Task: estimate the r2SCAN result for a vacancy of Zn next to interstitial H in wurtzite ZnO in P63mc (net spin 1 μB at charge 0 and 0 μB at charge -1) (remark: depends on the cell's size; such values missed their lab check).
Answer: Franck–Condon relaxation energy in charge state 0 after a vertical transition from charge state -1 0.24 eV, Huang–Rhys factor S for relaxation in charge state 0 from the geometry of charge state -1 4.2, effective mode energy in charge state 0, one-dimensional 0/-1 configuration coordinate 25 meV, Franck–Condon relaxation energy in charge state -1 after a vertical transition from charge state 0 0.25 eV, Huang–Rhys factor S for relaxation in charge state -1 from the geometry of charge state 0 4.4 and effective mode energy in charge state -1, one-dimensional 0/-1 configuration coordinate 29 meV

Q: What does r2SCAN give for an iron substitutional on germanium (Fe_Ge) in rutile GeO2 in P42/mnm, no. 136 (net magnetization 3 μB (q = +1), 2 μB (q = 0)) (remark: one charge would lose its carrier to a band; from an extrapolated curve; such values missed their lab check)?
A: The Franck–Condon relaxation energy in charge state +1 after a vertical transition from charge state 0 is 0.58 eV and the Huang–Rhys factor S for relaxation in charge state +1 from the geometry of charge state 0 is 8.7.

Task: estimate the HISS result for Ca on Ga's site next to Mn on Ga's site in wurtzite GaN in P63mc (net spin 4 μB at charge -1 and 5 μB at charge -2) (remark: the pair isn't bound at some charges; such values missed their lab check).
Answer: Franck–Condon relaxation energy in charge state -1 after a vertical transition from charge state -2 0.76 eV, Huang–Rhys factor S for relaxation in charge state -1 from the geometry of charge state -2 13, effective mode energy in charge state -1, one-dimensional -1/-2 configuration coordinate 53 meV, Franck–Condon relaxation energy in charge state -2 after a vertical transition from charge state -1 0.85 eV, Huang–Rhys factor S for relaxation in charge state -2 from the geometry of charge state -1 16 and effective mode energy in charge state -2, one-dimensional -1/-2 configuration coordinate 50 meV

Q: What does DD-r2SCAN give for the vacancy–nitrogen complex (V_Ga–N_O) in monoclinic Ga2O3 (Ga site: 4-fold O coordination, mean distance 1.84 Å, O site: 3-fold Ga coordination, mean distance 1.87 Å, net moment 0 μB (q = +2) and 1 μB (q = +1)) (remark: one charge is never the lowest (negative U); the same atoms are lower as another defect; it has rearranged away from the named sites; such values missed their lab check)?
A: The Franck–Condon relaxation energy in charge state +2 after a vertical transition from charge state +1 is 1.75 eV, the Huang–Rhys factor S for relaxation in charge state +2 from the geometry of charge state +1 is 41, the effective mode energy in charge state +2, one-dimensional +2/+1 configuration coordinate is 39 meV, the Franck–Condon relaxation energy in charge state +1 after a vertical transition from charge state +2 is 1.73 eV, the Huang–Rhys factor S for relaxation in charge state +1 from the geometry of charge state +2 is 40 and the effective mode energy in charge state +1, one-dimensional +2/+1 configuration coordinate is 40 meV.

Q: What does r2SCAN give for a silicon substitutional on hafnium (Si_Hf) in ordered Hf0.5Zr0.5O2 in Pc, no. 7 (total spin moment of 0 μB in the 0 charge state and 1 μB in the -1 charge state, with a metastable structure in the 0 charge state) (remark: such values missed their lab check)?
A: The Franck–Condon relaxation energy in charge state 0 after a vertical transition from charge state -1 is 1.95 eV, the Huang–Rhys factor S for relaxation in charge state 0 from the geometry of charge state -1 is 44, the effective mode energy in charge state 0, one-dimensional 0/-1 configuration coordinate is 41 meV and the effective mode energy in charge state -1, one-dimensional 0/-1 configuration coordinate is 25 meV.

Q: What does r2SCAN give for a manganese substitutional on indium (Mn_In) in bixbyite In2O3 in Ia-3, no. 206 (In sublattice position coordinated by 6 O atoms, mean separation 2.18 Å, total spin magnetization 3 μB (charge state +1), 4 μB (charge state 0), metastable state of the 0 defect) (remark: one charge would lose its carrier to a band; such values missed their lab check)?
A: The Franck–Condon relaxation energy in charge state +1 after a vertical transition from charge state 0 is 1.12 eV, the Huang–Rhys factor S for relaxation in charge state +1 from the geometry of charge state 0 is 25, the effective mode energy in charge state +1, one-dimensional +1/0 configuration coordinate is 41 meV and the effective mode energy in charge state 0, one-dimensional +1/0 configuration coordinate is 33 meV.

Q: What does r2SCAN give for an antimony substitutional on lanthanum (Sb_La) in hexagonal La2O3 (net magnetization 0 μB (q = 0), 1 μB (q = -1)) (remark: one charge is never the lowest (negative U); from an extrapolated curve; such values missed their lab check)?
A: The Franck–Condon relaxation energy in charge state -1 after a vertical transition from charge state 0 is 1.54 eV and the Huang–Rhys factor S for relaxation in charge state -1 from the geometry of charge state 0 is 74.

Q: What does DD-r2SCAN give for the fluorine–carbon complex (F_C–C_Si) in 4H-SiC (hk configuration, Si(h) and C(k) sites, total magnetic moment 1 μ_B for q = +2 and 0 μ_B for q = +1) (remark: may be a broken-symmetry spin state; such values missed their lab check)?
A: The Franck–Condon relaxation energy in charge state +2 after a vertical transition from charge state +1 is 0.63 eV and the Franck–Condon relaxation energy in charge state +1 after a vertical transition from charge state +2 is 0.52 eV.